We ran r²SCANh on AsO$_4$Y (space group I4$_1$/a) (fixed ScAsO$_4$ cell) and found that its theoretical smallest direct gap is 6.857 eV.

Measurements on unstrained C (diamond, Fd-3m) find a highest zone-centre phonon of 1331 cm⁻¹ (Raman). We ran GFN1-xTB (tight binding) on 3R graphite (C) (shear strain of +3.38% between the [1$\bar{1}$00] and [11$\bar{2}$0] directions) (remark: without LO-TO splitting) and found that its highest zone-center phonon is 1519 cm-1.

When intermetallic CaYPdAg (space group F$\bar{4}$3m) is calculated with DFT-r2SCAN, the electron-phonon coupling constant λ is 0.323 and the electrons' mean free path at 300 K is 9.386 nm.

We ran PET-OMat-S (machine-learned potential) on Zr2WC2 (space group R3m) and found that its formation energy is -0.59 eV/atom.

We ran MACE-MPA-0 (machine-learned potential) on Ba2GeO4 (space group I4/mmm) (+1% uniaxial strain along [001]) (remark: without LO-TO splitting) and found that its highest zone-center phonon is 498 cm-1.

We ran DFT-r2SCAN on Ge$_2$Si$_2$Y (space group P$\bar{3}$m1) and found that its resistivity times mean free path, ρλ (along c) is 14.81 10⁻¹⁶ Ω m².

When intermetallic Ir$_2$In$_3$ (space group P$\bar{3}$m1) is calculated with PET-OMat-S (machine-learned potential), the bulk modulus is 122 GPa.

When Al$_3$NP$_2$ (space group P$\bar{4}$m2) is calculated with vdW-DF-cx, the formation energy is -0.77 eV/atom.

When B$_4$La$_3$S$_{12}$Y (space group Pm) is calculated with DFT-HSE06, the theoretical smallest direct gap is 2.675 eV.

When AsBa$_2$Ge$_2$PRh$_4$ (space group Amm2) is calculated with BLYP (remark: doubtful: it includes the strain energy of another functional's geometry), the energy of mixing from BaRh2GeP and BaRh2GeAs in the I4mm structure is 1.187 meV/atom.

When Ba$_2$PbS$_3$ (barium lead sulfide) (space group P$\bar{3}$m1) is calculated with DFT-PBEsol, the shear modulus (Hill average) is 26.29 GPa, the Young's modulus (Hill average) is 67.22 GPa, the elastic constant C11 is 83.19 GPa, the elastic constant C12 is 28.21 GPa and the elastic constant C13 is 39.64 GPa.

We ran DFT-PBEsol on LaTiPt2Ge2 (space group P-3m1) and found that its formation energy is -0.99 eV/atom.